Relaxed structures from a DFT study of Cr at the Σ13 (31-40)[0001] symmetric tilt grain boundary in hcp Ru

They can include metastable forms and reference structures, such as a clean host or a free molecule. Learned potentials proposed many of the starting structures, and made any amorphous part.

A periodic cell (CrRu143, net moment 2 μB), relaxed in r2SCAN with the first 24 atoms held:
144
Lattice="8.5247 0 0 4.2623 9.7498 0 0 0 23.9904" pbc="T T T"
Ru 3.197 2.252 0.565
Ru 7.459 2.252 0.565
Ru 5.328 8.077 0.669
Ru 9.591 8.077 0.669
Ru 7.459 9.561 0.87
Ru 11.722 9.561 0.87
Ru 5.328 5.434 0.982
Ru 9.591 5.434 0.982
Ru 3.197 6.902 1.822
Ru 7.459 6.902 1.822
Ru 5.328 2.799 1.96
Ru 9.591 2.799 1.96
Ru 5.328 7.674 22.031
Ru 9.591 7.674 22.031
Ru 3.197 2.027 22.169
Ru 7.459 2.027 22.169
Ru 1.066 0.559 23.008
Ru 5.328 0.559 23.008
Ru 3.197 4.686 23.12
Ru 7.459 4.686 23.12
Ru 5.328 3.202 23.321
Ru 9.591 3.202 23.321
Ru 3.197 7.127 23.426
Ru 7.459 7.127 23.426
Ru 3.197 4.312 2.217
Ru 7.46 4.312 2.218
Ru 1.066 0.191 2.48
Ru 5.328 0.191 2.48
Ru 3.198 1.635 3.039
Ru 7.46 1.635 3.04
Ru 5.328 7.285 3.235
Ru 9.591 7.285 3.235
Ru 7.46 8.792 3.575
Ru 11.722 8.793 3.573
Ru 5.329 4.681 3.744
Ru 9.591 4.681 3.744
Ru 3.198 6.147 4.318
Ru 7.46 6.149 4.319
Ru 1.067 2.047 4.53
Ru 5.329 2.047 4.53
Ru 3.198 3.551 4.86
Ru 7.46 3.551 4.86
Ru 5.331 9.186 5.075
Ru 9.589 9.186 5.075
Ru 3.197 0.92 5.62
Ru 7.46 0.918 5.626
Ru 5.329 6.551 5.816
Ru 9.59 6.551 5.817
Ru 7.461 8.055 6.173
Ru 11.723 8.056 6.17
Ru 5.329 3.943 6.372
Ru 9.592 3.943 6.372
Ru 3.198 5.429 6.921
Ru 7.46 5.422 6.917
Ru 1.068 1.313 7.13
Ru 5.328 1.313 7.13
Ru 3.198 2.814 7.463
Ru 7.461 2.815 7.464
Ru 5.331 8.463 7.67
Ru 9.59 8.463 7.67
Ru 3.198 0.177 8.244
Ru 7.46 0.175 8.213
Ru 5.328 5.814 8.417
Ru 9.593 5.814 8.417
Ru 7.461 7.319 8.756
Ru 11.723 7.333 8.757
Ru 5.33 3.225 8.958
Ru 9.59 3.225 8.957
Ru 3.199 4.668 9.511
Ru 7.461 4.662 9.518
Ru 1.078 0.528 9.773
Ru 5.319 0.528 9.773
Ru 7.461 2.034 10.035
Ru 3.199 2.059 10.035
Ru 5.353 7.714 10.169
Ru 9.57 7.713 10.169
Ru 7.461 9.183 11.01
Ru 5.332 5.045 11.128
Ru 9.59 5.045 11.129
Cr 11.722 9.158 11.186
Ru 3.197 6.527 11.319
Ru 7.46 6.531 11.339
Ru 5.335 2.602 11.426
Ru 9.588 2.602 11.426
Ru 5.325 7.491 12.558
Ru 9.596 7.491 12.558
Ru 3.198 1.681 12.665
Ru 7.461 1.683 12.676
Ru 1.086 0.18 12.88
Ru 5.311 0.18 12.879
Ru 3.197 4.317 12.989
Ru 7.46 4.332 12.986
Ru 5.327 2.854 13.817
Ru 9.594 2.854 13.817
Ru 3.198 6.962 13.947
Ru 7.46 6.956 13.957
Ru 5.326 5.441 14.216
Ru 9.594 5.441 14.216
Ru 7.46 9.562 14.49
Ru 11.723 9.567 14.477
Ru 5.328 8.116 15.036
Ru 9.592 8.116 15.036
Ru 3.198 2.465 15.234
Ru 7.46 2.466 15.237
Ru 1.064 0.962 15.574
Ru 5.331 0.962 15.574
Ru 3.197 5.071 15.742
Ru 7.46 5.07 15.741
Ru 5.329 3.599 16.319
Ru 9.591 3.599 16.319
Ru 7.46 7.699 16.529
Ru 11.722 7.699 16.527
Ru 5.328 6.197 16.858
Ru 9.591 6.197 16.858
Ru 3.197 0.562 17.074
Ru 7.459 0.561 17.076
Ru 5.328 8.827 17.618
Ru 9.591 8.827 17.619
Ru 3.198 3.193 17.816
Ru 7.46 3.193 17.816
Ru 1.067 1.687 18.175
Ru 5.328 1.687 18.174
Ru 3.198 5.804 18.37
Ru 7.46 5.803 18.37
Ru 5.329 4.32 18.916
Ru 9.592 4.32 18.916
Ru 7.46 8.433 19.131
Ru 11.723 8.433 19.131
Ru 5.329 6.931 19.46
Ru 9.591 6.931 19.46
Ru 3.197 1.282 19.67
Ru 7.46 1.282 19.67
Ru 5.329 9.562 20.248
Ru 9.591 9.562 20.248
Ru 3.198 3.922 20.416
Ru 7.46 3.922 20.416
Ru 1.066 2.416 20.755
Ru 5.328 2.416 20.755
Ru 7.459 6.515 20.95
Ru 3.197 6.515 20.95
Ru 5.328 5.07 21.511
Ru 9.591 5.069 21.511
Ru 7.46 9.189 21.776
Ru 11.722 9.189 21.776

A periodic cell (CrRu143, net moment 1.8 μB), relaxed in r2SCAN with the first 24 atoms held:
144
Lattice="8.5247 0 0 4.2623 9.7498 0 0 0 23.9904" pbc="T T T"
Ru 3.197 2.252 0.565
Ru 7.459 2.252 0.565
Ru 5.328 8.077 0.669
Ru 9.591 8.077 0.669
Ru 7.459 9.561 0.87
Ru 11.722 9.561 0.87
Ru 5.328 5.434 0.982
Ru 9.591 5.434 0.982
Ru 3.197 6.902 1.822
Ru 7.459 6.902 1.822
Ru 5.328 2.799 1.96
Ru 9.591 2.799 1.96
Ru 5.328 7.674 22.031
Ru 9.591 7.674 22.031
Ru 3.197 2.027 22.169
Ru 7.459 2.027 22.169
Ru 1.066 0.559 23.008
Ru 5.328 0.559 23.008
Ru 3.197 4.686 23.12
Ru 7.459 4.686 23.12
Ru 5.328 3.202 23.321
Ru 9.591 3.202 23.321
Ru 3.197 7.127 23.426
Ru 7.459 7.127 23.426
Ru 3.197 4.312 2.216
Ru 7.459 4.312 2.216
Ru 1.066 0.191 2.482
Ru 5.328 0.19 2.483
Ru 3.198 1.635 3.04
Ru 7.46 1.635 3.04
Ru 5.328 7.283 3.236
Ru 9.591 7.284 3.237
Ru 7.46 8.791 3.578
Ru 11.722 8.791 3.578
Ru 5.329 4.681 3.745
Ru 9.591 4.682 3.741
Ru 3.198 6.15 4.324
Ru 7.46 6.15 4.324
Ru 1.066 2.048 4.53
Ru 5.328 2.048 4.531
Ru 3.197 3.551 4.861
Ru 7.46 3.551 4.861
Ru 5.329 9.187 5.076
Ru 9.591 9.186 5.076
Ru 3.197 0.919 5.622
Ru 7.459 0.92 5.622
Ru 5.328 6.552 5.822
Ru 9.591 6.551 5.824
Ru 7.458 8.058 6.178
Ru 11.725 8.058 6.178
Ru 5.329 3.942 6.375
Ru 9.591 3.945 6.374
Ru 3.199 5.421 6.921
Ru 7.457 5.422 6.921
Ru 1.067 1.313 7.133
Ru 5.329 1.311 7.135
Ru 3.198 2.815 7.463
Ru 7.46 2.815 7.463
Ru 5.329 8.465 7.679
Ru 9.591 8.46 7.673
Ru 3.199 0.179 8.249
Ru 7.458 0.179 8.249
Ru 5.329 5.817 8.424
Ru 9.591 5.819 8.416
Ru 7.461 7.322 8.76
Ru 11.722 7.322 8.76
Ru 9.591 3.224 8.945
Ru 5.329 3.221 8.96
Ru 3.2 4.672 9.546
Ru 7.458 4.672 9.546
Ru 1.067 0.548 9.773
Ru 5.329 0.552 9.776
Ru 3.197 2.059 10.03
Ru 7.462 2.059 10.03
Ru 5.33 7.71 10.172
Ru 9.592 7.708 10.171
Ru 7.463 9.199 11.012
Ru 11.719 9.199 11.012
Ru 5.33 5.083 11.149
Cr 9.592 5.073 11.174
Ru 3.202 6.557 11.336
Ru 7.456 6.557 11.336
Ru 5.329 2.613 11.428
Ru 9.591 2.641 11.415
Ru 5.329 7.501 12.563
Ru 9.591 7.514 12.556
Ru 3.195 1.68 12.664
Ru 7.463 1.681 12.664
Ru 1.067 0.198 12.856
Ru 5.329 0.203 12.861
Ru 3.208 4.313 12.94
Ru 7.447 4.314 12.939
Ru 5.329 2.849 13.816
Ru 9.591 2.868 13.807
Ru 3.195 6.952 13.955
Ru 7.463 6.952 13.955
Ru 5.328 5.442 14.211
Ru 9.591 5.448 14.222
Ru 7.461 9.56 14.472
Ru 11.721 9.56 14.472
Ru 5.329 8.118 15.034
Ru 9.591 8.114 15.041
Ru 3.196 2.466 15.229
Ru 7.461 2.466 15.229
Ru 1.066 0.963 15.563
Ru 5.328 0.96 15.57
Ru 3.198 5.067 15.741
Ru 7.458 5.067 15.741
Ru 5.329 3.598 16.315
Ru 9.591 3.6 16.315
Ru 7.458 7.702 16.527
Ru 11.724 7.702 16.527
Ru 5.328 6.197 16.855
Ru 9.59 6.199 16.857
Ru 3.196 0.562 17.068
Ru 7.46 0.562 17.068
Ru 5.328 8.829 17.618
Ru 9.591 8.828 17.619
Ru 3.197 3.193 17.813
Ru 7.46 3.193 17.813
Ru 1.066 1.688 18.17
Ru 5.328 1.687 18.171
Ru 3.198 5.803 18.366
Ru 7.459 5.803 18.366
Ru 5.329 4.319 18.914
Ru 9.591 4.319 18.914
Ru 7.46 8.433 19.129
Ru 11.723 8.433 19.13
Ru 5.328 6.931 19.458
Ru 9.591 6.93 19.458
Ru 3.197 1.281 19.668
Ru 7.46 1.281 19.668
Ru 5.329 9.562 20.247
Ru 9.591 9.562 20.247
Ru 3.198 3.921 20.414
Ru 7.46 3.921 20.414
Ru 1.066 2.416 20.754
Ru 5.328 2.416 20.754
Ru 3.197 6.515 20.949
Ru 7.459 6.515 20.949
Ru 5.328 5.069 21.509
Ru 9.591 5.069 21.509
Ru 7.46 9.189 21.775
Ru 11.722 9.189 21.775

A slab (CrRu143, net moment 3.2 μB), relaxed in r2SCAN with the first 24 atoms held:
144
Lattice="8.5247 0 0 4.2623 9.7498 0 0 0 35.93" pbc="T T F"
Ru 5.33 7.684 16.009
Ru 9.592 7.684 16.009
Ru 3.198 2.045 16.14
Ru 7.461 2.045 16.14
Ru 1.067 0.569 16.972
Ru 5.33 0.569 16.972
Ru 3.198 4.705 17.089
Ru 7.461 4.705 17.089
Ru 5.33 3.214 17.297
Ru 9.592 3.214 17.297
Ru 3.198 7.139 17.406
Ru 7.461 7.139 17.406
Ru 3.198 2.265 18.526
Ru 7.461 2.265 18.526
Ru 5.33 8.091 18.634
Ru 9.592 8.091 18.634
Ru 7.461 9.581 18.842
Ru 11.723 9.581 18.842
Ru 5.33 5.447 18.957
Ru 9.592 5.447 18.957
Ru 3.198 6.922 19.791
Ru 7.461 6.922 19.791
Ru 5.33 2.812 19.922
Ru 9.592 2.812 19.922
Ru 5.328 7.522 6.499
Ru 9.59 7.522 6.499
Ru 3.197 1.688 6.699
Ru 7.46 1.688 6.699
Ru 1.066 0.05 7.06
Ru 5.329 0.05 7.06
Ru 3.198 4.258 7.247
Ru 7.46 4.258 7.247
Ru 5.329 2.835 7.649
Ru 9.591 2.835 7.649
Ru 3.196 6.953 7.861
Ru 7.459 6.953 7.862
Ru 5.329 5.445 8.272
Ru 9.592 5.445 8.272
Ru 7.46 9.543 8.494
Ru 11.722 9.543 8.494
Ru 5.329 8.072 8.981
Ru 9.591 8.072 8.981
Ru 3.198 2.462 9.141
Ru 7.46 2.462 9.141
Ru 1.067 0.969 9.569
Ru 5.329 0.969 9.569
Ru 3.198 5.079 9.763
Ru 7.461 5.079 9.763
Ru 5.329 3.585 10.224
Ru 9.591 3.585 10.224
Ru 7.46 7.689 10.482
Ru 11.723 7.689 10.482
Ru 5.33 6.186 10.864
Ru 9.592 6.186 10.864
Ru 3.198 0.563 11.078
Ru 7.46 0.563 11.078
Ru 5.329 8.827 11.577
Ru 9.591 8.827 11.577
Ru 3.198 3.193 11.771
Ru 7.46 3.193 11.771
Ru 1.067 1.683 12.152
Ru 5.329 1.683 12.152
Ru 3.198 5.81 12.367
Ru 7.46 5.81 12.367
Ru 5.328 4.322 12.872
Ru 9.591 4.322 12.872
Ru 7.46 8.441 13.09
Ru 11.722 8.441 13.09
Ru 5.329 6.936 13.441
Ru 9.592 6.936 13.441
Ru 3.198 1.294 13.648
Ru 7.46 1.294 13.648
Ru 5.329 9.572 14.221
Ru 9.591 9.572 14.221
Ru 3.198 3.932 14.377
Ru 7.46 3.932 14.377
Ru 1.067 2.425 14.729
Ru 5.33 2.425 14.73
Ru 3.198 6.528 14.931
Ru 7.46 6.528 14.93
Ru 5.329 5.077 15.479
Ru 9.591 5.077 15.478
Ru 7.46 9.199 15.752
Ru 11.723 9.199 15.752
Ru 3.198 4.327 20.176
Ru 7.461 4.327 20.177
Ru 1.067 0.205 20.452
Ru 5.329 0.205 20.453
Ru 3.198 1.658 21.002
Ru 7.46 1.657 21.001
Ru 5.33 7.303 21.202
Ru 9.592 7.303 21.202
Ru 7.46 8.809 21.554
Ru 11.722 8.809 21.557
Ru 5.33 4.701 21.709
Ru 9.591 4.701 21.709
Ru 3.198 6.171 22.285
Ru 7.46 6.172 22.284
Ru 1.067 2.064 22.49
Ru 5.329 2.064 22.49
Ru 3.198 3.571 22.843
Ru 7.46 3.571 22.839
Ru 5.328 9.201 23.057
Ru 9.592 9.201 23.057
Ru 3.198 0.937 23.563
Ru 7.46 0.937 23.561
Ru 5.328 6.562 23.783
Ru 9.593 6.562 23.783
Ru 7.46 8.07 24.159
Ru 11.723 8.067 24.165
Ru 5.328 3.956 24.353
Ru 9.591 3.955 24.353
Ru 3.198 5.449 24.856
Ru 7.46 5.441 24.855
Ru 1.067 1.314 25.062
Ru 5.33 1.314 25.062
Ru 3.198 2.817 25.446
Ru 7.46 2.815 25.445
Ru 5.321 8.46 25.711
Ru 9.598 8.461 25.712
Ru 3.198 0.207 26.169
Ru 7.46 0.209 26.173
Ru 5.32 5.854 26.365
Ru 9.6 5.854 26.365
Ru 7.46 7.344 26.783
Cr 11.722 7.344 26.785
Ru 5.325 3.199 26.944
Ru 9.595 3.199 26.944
Ru 3.197 4.676 27.448
Ru 7.46 4.668 27.431
Ru 1.07 0.573 27.652
Ru 5.326 0.573 27.652
Ru 3.197 2.084 28.068
Ru 7.459 2.083 28.069
Ru 5.32 7.708 28.266
Ru 9.6 7.708 28.266
Ru 11.722 9.115 28.642
Ru 7.46 9.14 28.681
Ru 5.345 4.924 28.865
Ru 9.575 4.924 28.865
Ru 3.198 6.578 29.165
Ru 7.46 6.56 29.223
Ru 5.333 2.647 29.428
Ru 9.586 2.647 29.428

A slab (CrRu143, net moment 3.1 μB), relaxed in r2SCAN with the first 24 atoms held:
144
Lattice="8.5247 0 0 4.2623 9.7498 0 0 0 35.93" pbc="T T F"
Ru 5.33 7.684 16.009
Ru 9.592 7.684 16.009
Ru 3.198 2.045 16.14
Ru 7.461 2.045 16.14
Ru 1.067 0.569 16.972
Ru 5.33 0.569 16.972
Ru 3.198 4.705 17.089
Ru 7.461 4.705 17.089
Ru 5.33 3.214 17.297
Ru 9.592 3.214 17.297
Ru 3.198 7.139 17.406
Ru 7.461 7.139 17.406
Ru 3.198 2.265 18.526
Ru 7.461 2.265 18.526
Ru 5.33 8.091 18.634
Ru 9.592 8.091 18.634
Ru 7.461 9.581 18.842
Ru 11.723 9.581 18.842
Ru 5.33 5.447 18.957
Ru 9.592 5.447 18.957
Ru 3.198 6.922 19.791
Ru 7.461 6.922 19.791
Ru 5.33 2.812 19.922
Ru 9.592 2.812 19.922
Ru 5.329 7.522 6.499
Ru 9.59 7.522 6.499
Ru 3.197 1.688 6.699
Ru 7.46 1.688 6.699
Ru 1.066 0.05 7.06
Ru 5.329 0.05 7.06
Ru 3.198 4.258 7.247
Ru 7.46 4.258 7.247
Ru 5.329 2.834 7.649
Ru 9.591 2.834 7.649
Ru 3.196 6.953 7.861
Ru 7.459 6.952 7.862
Ru 5.329 5.445 8.272
Ru 9.592 5.445 8.272
Ru 7.46 9.542 8.493
Ru 11.722 9.542 8.494
Ru 5.329 8.072 8.981
Ru 9.591 8.072 8.981
Ru 3.198 2.462 9.141
Ru 7.46 2.462 9.141
Ru 1.067 0.969 9.569
Ru 5.329 0.969 9.569
Ru 3.198 5.079 9.763
Ru 7.461 5.079 9.763
Ru 5.329 3.585 10.224
Ru 9.591 3.585 10.224
Ru 7.46 7.689 10.482
Ru 11.723 7.688 10.482
Ru 5.33 6.185 10.864
Ru 9.592 6.185 10.864
Ru 3.198 0.563 11.078
Ru 7.46 0.563 11.078
Ru 5.329 8.827 11.577
Ru 9.591 8.827 11.577
Ru 3.198 3.193 11.771
Ru 7.46 3.193 11.771
Ru 1.067 1.683 12.152
Ru 5.329 1.683 12.152
Ru 3.198 5.81 12.367
Ru 7.46 5.81 12.367
Ru 5.329 4.322 12.872
Ru 9.591 4.322 12.872
Ru 7.46 8.441 13.09
Ru 11.722 8.441 13.09
Ru 5.329 6.936 13.441
Ru 9.592 6.936 13.441
Ru 3.198 1.294 13.648
Ru 7.46 1.294 13.648
Ru 5.329 9.572 14.221
Ru 9.591 9.572 14.221
Ru 3.198 3.932 14.377
Ru 7.46 3.932 14.377
Ru 1.067 2.425 14.729
Ru 5.33 2.425 14.73
Ru 3.198 6.528 14.93
Ru 7.46 6.528 14.93
Ru 5.329 5.077 15.479
Ru 9.592 5.077 15.479
Ru 7.461 9.199 15.752
Ru 11.723 9.199 15.752
Ru 3.198 4.326 20.178
Ru 7.46 4.326 20.178
Ru 1.067 0.206 20.451
Ru 5.329 0.205 20.453
Ru 3.198 1.657 21.002
Ru 7.46 1.657 21.002
Ru 5.33 7.304 21.202
Ru 9.592 7.302 21.2
Ru 7.46 8.81 21.555
Ru 11.722 8.81 21.554
Ru 5.329 4.7 21.71
Ru 9.592 4.697 21.713
Ru 3.197 6.17 22.281
Ru 7.461 6.17 22.281
Ru 1.067 2.064 22.492
Ru 5.329 2.063 22.493
Ru 3.197 3.567 22.84
Ru 7.461 3.567 22.84
Ru 5.329 9.2 23.06
Ru 9.591 9.2 23.058
Ru 3.196 0.937 23.563
Ru 7.462 0.937 23.563
Ru 5.329 6.558 23.777
Ru 9.591 6.559 23.777
Ru 7.46 8.069 24.156
Ru 11.722 8.069 24.156
Ru 5.329 3.956 24.353
Ru 9.591 3.957 24.364
Ru 3.197 5.438 24.851
Ru 7.461 5.438 24.851
Ru 1.067 1.316 25.079
Ru 5.33 1.306 25.07
Ru 3.193 2.818 25.461
Ru 7.465 2.818 25.462
Ru 5.329 8.46 25.703
Ru 9.591 8.461 25.703
Ru 3.197 0.204 26.164
Ru 7.461 0.204 26.164
Ru 5.329 5.843 26.354
Ru 9.591 5.83 26.356
Ru 7.462 7.336 26.785
Ru 11.72 7.336 26.785
Ru 5.328 3.198 26.944
Cr 9.591 3.209 26.945
Ru 3.196 4.662 27.421
Ru 7.46 4.663 27.421
Ru 1.067 0.583 27.651
Ru 5.329 0.565 27.655
Ru 3.198 2.08 28.051
Ru 7.458 2.08 28.051
Ru 5.329 7.718 28.274
Ru 9.591 7.711 28.281
Ru 7.46 9.126 28.683
Ru 11.722 9.126 28.683
Ru 9.591 4.916 28.839
Ru 5.328 4.933 28.872
Ru 3.203 6.559 29.225
Ru 7.453 6.56 29.225
Ru 9.591 2.646 29.364
Ru 5.328 2.659 29.428

A slab (CrRu143, net moment 2.2 μB), relaxed in r2SCAN with the first 24 atoms held:
144
Lattice="8.5247 0 0 4.2623 9.7498 0 0 0 35.93" pbc="T T F"
Ru 5.33 7.684 16.009
Ru 9.592 7.684 16.009
Ru 3.198 2.045 16.14
Ru 7.461 2.045 16.14
Ru 1.067 0.569 16.972
Ru 5.33 0.569 16.972
Ru 3.198 4.705 17.089
Ru 7.461 4.705 17.089
Ru 5.33 3.214 17.297
Ru 9.592 3.214 17.297
Ru 3.198 7.139 17.406
Ru 7.461 7.139 17.406
Ru 3.198 2.265 18.526
Ru 7.461 2.265 18.526
Ru 5.33 8.091 18.634
Ru 9.592 8.091 18.634
Ru 7.461 9.581 18.842
Ru 11.723 9.581 18.842
Ru 5.33 5.447 18.957
Ru 9.592 5.447 18.957
Ru 3.198 6.922 19.791
Ru 7.461 6.922 19.791
Ru 5.33 2.812 19.922
Ru 9.592 2.812 19.922
Ru 5.328 7.522 6.499
Ru 9.59 7.522 6.499
Ru 3.197 1.688 6.699
Ru 7.46 1.688 6.699
Ru 1.067 0.05 7.06
Ru 5.329 0.05 7.06
Ru 3.198 4.258 7.247
Ru 7.46 4.258 7.247
Ru 5.329 2.834 7.649
Ru 9.591 2.834 7.649
Ru 3.196 6.953 7.861
Ru 7.459 6.953 7.862
Ru 5.33 5.445 8.272
Ru 9.592 5.445 8.272
Ru 7.46 9.542 8.494
Ru 11.722 9.542 8.494
Ru 5.329 8.072 8.981
Ru 9.591 8.072 8.981
Ru 3.198 2.462 9.141
Ru 7.46 2.462 9.141
Ru 1.067 0.969 9.569
Ru 5.329 0.969 9.569
Ru 3.198 5.079 9.763
Ru 7.461 5.079 9.763
Ru 5.329 3.585 10.224
Ru 9.591 3.585 10.224
Ru 7.46 7.689 10.482
Ru 11.723 7.688 10.482
Ru 5.33 6.185 10.864
Ru 9.592 6.185 10.864
Ru 3.198 0.563 11.078
Ru 7.46 0.563 11.078
Ru 5.329 8.827 11.577
Ru 9.591 8.827 11.577
Ru 3.198 3.193 11.771
Ru 7.46 3.193 11.772
Ru 1.067 1.683 12.152
Ru 5.329 1.683 12.152
Ru 3.198 5.81 12.367
Ru 7.46 5.81 12.367
Ru 5.329 4.322 12.872
Ru 9.591 4.322 12.872
Ru 7.46 8.441 13.09
Ru 11.722 8.441 13.09
Ru 5.329 6.936 13.441
Ru 9.592 6.936 13.441
Ru 3.198 1.294 13.648
Ru 7.46 1.294 13.648
Ru 5.329 9.572 14.221
Ru 9.592 9.572 14.221
Ru 3.198 3.932 14.377
Ru 7.46 3.932 14.376
Ru 1.067 2.424 14.729
Ru 5.33 2.424 14.73
Ru 3.198 6.528 14.93
Ru 7.46 6.528 14.93
Ru 5.33 5.077 15.479
Ru 9.591 5.077 15.479
Ru 7.46 9.199 15.752
Ru 11.723 9.199 15.752
Ru 3.198 4.327 20.179
Ru 7.461 4.327 20.18
Ru 1.067 0.204 20.453
Ru 5.329 0.204 20.454
Ru 3.198 1.655 21
Ru 7.46 1.654 21.004
Ru 5.329 7.302 21.201
Ru 9.593 7.302 21.201
Ru 7.46 8.809 21.554
Ru 11.722 8.81 21.551
Ru 5.329 4.7 21.709
Ru 9.591 4.699 21.709
Ru 3.198 6.169 22.282
Ru 7.46 6.173 22.282
Ru 1.067 2.065 22.49
Ru 5.329 2.064 22.49
Ru 3.198 3.569 22.841
Ru 7.46 3.569 22.839
Ru 5.329 9.199 23.059
Ru 9.59 9.199 23.059
Ru 3.198 0.938 23.564
Ru 7.46 0.938 23.57
Ru 5.331 6.563 23.779
Ru 9.59 6.563 23.779
Ru 7.46 8.071 24.163
Ru 11.723 8.071 24.162
Ru 5.327 3.955 24.352
Ru 9.593 3.955 24.352
Ru 3.198 5.445 24.858
Ru 7.46 5.44 24.851
Ru 1.068 1.315 25.068
Ru 5.328 1.314 25.068
Ru 3.198 2.817 25.448
Ru 7.46 2.819 25.444
Ru 5.326 8.464 25.709
Ru 9.594 8.464 25.709
Ru 7.46 0.201 26.149
Ru 3.198 0.2 26.168
Ru 5.329 5.848 26.363
Ru 9.591 5.848 26.363
Ru 7.46 7.343 26.786
Ru 11.722 7.346 26.773
Ru 5.326 3.203 26.943
Ru 9.594 3.203 26.943
Ru 3.197 4.67 27.445
Ru 7.46 4.664 27.436
Ru 1.074 0.566 27.67
Ru 5.322 0.566 27.67
Ru 3.197 2.079 28.074
Ru 7.459 2.092 28.054
Ru 5.324 7.707 28.28
Ru 9.596 7.708 28.28
Ru 7.46 9.132 28.679
Cr 11.723 9.18 28.762
Ru 5.339 4.928 28.872
Ru 9.581 4.928 28.872
Ru 3.197 6.542 29.233
Ru 7.46 6.549 29.236
Ru 5.334 2.638 29.423
Ru 9.584 2.638 29.423

A slab (CrRu143, net moment 4.6 μB), relaxed in r2SCAN with the first 24 atoms held:
144
Lattice="8.5247 0 0 4.2623 9.7498 0 0 0 35.93" pbc="T T F"
Ru 5.33 7.684 16.009
Ru 9.592 7.684 16.009
Ru 3.198 2.045 16.14
Ru 7.461 2.045 16.14
Ru 1.067 0.569 16.972
Ru 5.33 0.569 16.972
Ru 3.198 4.705 17.089
Ru 7.461 4.705 17.089
Ru 5.33 3.214 17.297
Ru 9.592 3.214 17.297
Ru 3.198 7.139 17.406
Ru 7.461 7.139 17.406
Ru 3.198 2.265 18.526
Ru 7.461 2.265 18.526
Ru 5.33 8.091 18.634
Ru 9.592 8.091 18.634
Ru 7.461 9.581 18.842
Ru 11.723 9.581 18.842
Ru 5.33 5.447 18.957
Ru 9.592 5.447 18.957
Ru 3.198 6.922 19.791
Ru 7.461 6.922 19.791
Ru 5.33 2.812 19.922
Ru 9.592 2.812 19.922
Ru 5.328 7.522 6.499
Ru 9.59 7.522 6.499
Ru 3.197 1.688 6.699
Ru 7.46 1.688 6.699
Ru 1.067 0.05 7.06
Ru 5.329 0.05 7.06
Ru 3.198 4.258 7.247
Ru 7.46 4.258 7.247
Ru 5.329 2.835 7.649
Ru 9.591 2.834 7.649
Ru 3.196 6.953 7.862
Ru 7.459 6.953 7.861
Ru 5.329 5.445 8.272
Ru 9.592 5.445 8.272
Ru 7.46 9.542 8.494
Ru 11.722 9.543 8.493
Ru 5.329 8.072 8.981
Ru 9.591 8.072 8.981
Ru 3.198 2.462 9.141
Ru 7.46 2.462 9.141
Ru 1.066 0.969 9.569
Ru 5.329 0.969 9.569
Ru 3.198 5.079 9.763
Ru 7.461 5.079 9.763
Ru 5.329 3.585 10.224
Ru 9.591 3.585 10.224
Ru 7.46 7.688 10.482
Ru 11.723 7.689 10.482
Ru 5.329 6.186 10.864
Ru 9.592 6.186 10.864
Ru 3.198 0.563 11.078
Ru 7.46 0.563 11.078
Ru 5.329 8.827 11.578
Ru 9.591 8.827 11.578
Ru 3.198 3.193 11.771
Ru 7.46 3.193 11.772
Ru 1.067 1.683 12.152
Ru 5.329 1.683 12.152
Ru 3.198 5.81 12.367
Ru 7.46 5.81 12.367
Ru 5.329 4.322 12.872
Ru 9.591 4.322 12.872
Ru 7.46 8.441 13.09
Ru 11.722 8.441 13.09
Ru 5.329 6.936 13.441
Ru 9.592 6.936 13.441
Ru 3.198 1.294 13.648
Ru 7.46 1.294 13.648
Ru 5.329 9.572 14.221
Ru 9.592 9.572 14.221
Ru 3.198 3.932 14.377
Ru 7.46 3.932 14.377
Ru 1.067 2.425 14.729
Ru 5.33 2.425 14.73
Ru 3.198 6.528 14.931
Ru 7.46 6.528 14.931
Ru 5.329 5.077 15.479
Ru 9.592 5.077 15.479
Ru 7.46 9.199 15.752
Ru 11.723 9.199 15.752
Ru 3.197 4.326 20.181
Ru 7.461 4.327 20.181
Ru 1.067 0.205 20.451
Ru 5.329 0.205 20.452
Ru 3.198 1.655 21
Ru 7.46 1.655 21
Ru 5.33 7.301 21.202
Ru 9.592 7.3 21.201
Ru 7.461 8.809 21.553
Ru 11.722 8.809 21.553
Ru 5.329 4.698 21.709
Ru 9.592 4.697 21.715
Ru 3.198 6.169 22.283
Ru 7.46 6.169 22.283
Ru 1.067 2.064 22.49
Ru 5.329 2.064 22.491
Ru 3.197 3.568 22.841
Ru 7.461 3.568 22.841
Ru 5.329 9.2 23.056
Ru 9.591 9.199 23.059
Ru 3.196 0.938 23.562
Ru 7.462 0.938 23.563
Ru 5.329 6.562 23.78
Ru 9.592 6.558 23.778
Ru 7.46 8.069 24.155
Ru 11.723 8.069 24.155
Ru 9.591 3.946 24.369
Ru 5.329 3.953 24.357
Ru 3.198 5.438 24.855
Ru 7.46 5.438 24.855
Ru 1.067 1.314 25.076
Ru 5.329 1.313 25.065
Ru 3.197 2.817 25.457
Ru 7.461 2.817 25.457
Ru 5.329 8.464 25.701
Ru 9.591 8.459 25.694
Ru 3.201 0.2 26.156
Ru 7.458 0.201 26.156
Ru 5.329 5.84 26.363
Ru 9.591 5.838 26.374
Ru 7.459 7.336 26.786
Ru 11.723 7.336 26.785
Ru 5.329 3.218 26.949
Ru 9.59 3.217 26.967
Ru 3.197 4.673 27.441
Ru 7.46 4.674 27.441
Ru 5.329 0.547 27.666
Ru 1.067 0.565 27.654
Ru 3.233 2.06 28.043
Ru 7.422 2.061 28.045
Ru 5.328 7.716 28.277
Ru 9.591 7.721 28.282
Ru 7.453 9.146 28.671
Ru 11.73 9.145 28.672
Ru 5.329 4.93 28.886
Ru 9.591 5.029 28.877
Ru 3.22 6.583 29.233
Ru 7.437 6.583 29.233
Ru 5.328 2.629 29.431
Cr 9.592 2.598 29.509
